Simulation summary

DFT-r2SCAN predicts that the (122) surface of Hf4TaNbAl2 (Amm2) has a specific surface energy of 2.03 J/m^2.
r2SCAN+rVV10 predicts that the (100) surface of (B3P4H16)(BF4) (P21/m) (another cut) has a specific surface energy of 0.12 J/m^2.
DFT-r2SCAN gives the (111) ThYB5 surface (P2_1/c, monoclinic) a specific surface energy of 1.55 J/m^2.
r2SCAN+rVV10 predicts that the (121) GaAgSi2P4 surface (I-4, tetragonal) has a specific surface energy of 1.08 J/m^2.